Computed values

When an ordered monolayer of the alcohol C18H38O (R-OH → RO* + H*, R = octadecyl, H* on a surface anion) on uncoated rutile-phase SnO₂(110) (coverage 3.11 molecules nm⁻², 2 per surface cell) is calculated with rev-vdW-DF2 (remark: sensitive to the slab's thickness), the total number of gauche linkages in the tails is 0 per cell, the average number of molecule–surface bonds is 1 per molecule and the average distance from the adsorbate's O to the surface Sn atoms it is bonded to is 2.06 Å. When an ordered monolayer of the sulfonic acid C4H10O3S (R-SO3H → RSO3* + H*, R = butyl, H* on a surface anion) on uncoated rutile-phase TiO₂(110) (coverage 2.61 molecules nm⁻², 1 per surface cell) is calculated with rev-vdW-DF2 (remark: sensitive to the slab's thickness), the total number of gauche linkages in the tails is 0 per cell, the average number of molecule–surface bonds is 2 per molecule and the average distance from the adsorbate's O to the surface Ti atoms it is bonded to is 2.14 Å. When an ordered monolayer of the phosphonic acid C11H23O3P (R-PO(OH)2 → RPO3H* + ½ H2, R = undec-10-enyl) on bare Ir(111) (4.49 molecules per nm², 2 per cell) is calculated with rev-vdW-DF2, the total number of gauche linkages in the tails is 0 per cell, the average number of molecule–surface bonds is 2 per molecule and the average distance from the adsorbate's O to the surface Ir atoms it is bonded to is 2.19 Å. We ran rev-vdW-DF2 on an ordered monolayer of the alkyne C14H26 (R-C≡CH → RCC* + ½ H2, R = dodecyl) on bare Au(111) (5.49 molecules per nm², 2 per cell) (remark: without the herringbone reconstruction) and found that its total number of gauche linkages in the tails is 0 per cell, its average number of molecule–surface bonds is 2.5 per molecule and its average distance from the adsorbate's C to the surface Au atoms it is bonded to is 2.25 Å.